- isolated slab with 5 metal-atom layers built from bulk P21/c HfO2 in the (111) orientation, pristine surfaces, ε_biaxial = -3%: r2SCAN+rVV10 (remark: not checked against measurements; the k-mesh can miss a band edge) electron affinity (EA) based on the bulk conduction band edge, averaged over the top and bottom surfaces 2.66 eV
- β-Ga2O3(100) slab in vacuum (6 cation layers, bulk space group C2/m), indexed on a 12.2 × 3.0 × 5.8 Å cell, 2×1 cell, with 2 × (O replaced by NH) on each face per 35 Å² cell: r2SCAN+rVV10 (remark: not checked against measurements; sensitive to the arrangement of H; the k-mesh can miss a band edge) electron affinity (EA) based on the bulk conduction band edge, averaged over the top and bottom surfaces 2.88 eV